Calculated properties

r2SCAN+rVV10 run on AuMo7Se16 [P1] (remark: the magnetic order is undecided) finished: largest site-resolved magnetic moment = 0.39 μ_B, magnetisation μ0M = 0.02 T
r2SCAN+U run on NiGeTeO6 [P42nm] finished: largest site-resolved magnetic moment = 1.70 μ_B, magnetisation μ0M = 0.00 T, energy gain of the FM state over the most stable alternative spin configuration = -7 meV per magnetic atom